[WC] Ta (space group Im-3m), (001) surface, 11.5 Å film: work function = 3.86 eV [experiment: work function = 4.15 eV (single crystal, (001) face)]
[HSE12] BaTiS4 (space group C2/c), (110) surface, 12.7 Å film: calculated band gap = 2.64 eV
[DFT-PBEsol] (1 0 1)-oriented tetragonal Hf5SnSb2 surface (space group I4/mcm), 12.5 Å film: surface energy = 1.41 J/m2
[DFT-PBEsol] (1 0 0)-oriented orthorhombic Ti3MoIr2 surface (space group Cmmm), 10.9 Å film: density of states within about 0.2 eV of the Fermi level = 0.736 states/eV per atom
[DFT-HSE06] (1 0 0)-oriented orthorhombic Ta2Ru5As surface (space group Pbam), 8.1 Å film (remark: doubtful: it includes the strain energy of another functional's geometry): surface energy = 2.88 J/m2
[MS-PBEl] monoclinic Cd3Zn5S5Se3 (space group Cm), Cu_i^0 defect, 32-atom cell: calculated widest gap near the Fermi level = 1.197 eV, calculated gap between filled and empty levels = 0.000 eV
[DFT (LDA)] (1 0 0)-oriented monoclinic Mg5HfAu6 surface (space group C2/m), 20.9 Å film (remark: doubtful: it includes the strain energy of another functional's geometry): surface energy = 1.03 J/m2
[DFT-HSE06] CsScCdBr6 (space group P312), neutral Br vacancy, 27-atom cell: mean outward shift of the defect site's first shell of neighbours = 0.388 Å, largest shift of a host atom = 0.501 Å
[PET-OMAD-S+D3(BJ) (machine-learned potential)] triclinic In2Ga4P3As3 (space group P1): volume = 22.4 Å³/atom
[DFT-HSE06] orthorhombic NbO2 (space group Cmcm): calculated band gap = 0.00 eV [experiment: NbO2 (I41/a): band gap = 0.88 eV]
[r²SCAN+SOC] tetragonal IrAl5 (space group I4/mcm), Kr_i^0 defect, 24-atom cell, Ir-rich: formation energy = 6.57 eV
[DFT-HSE06] trigonal Ba2Zn6Sn3 (space group P31m): density of states within about 0.4 eV of the Fermi level = 0.219 states/eV per atom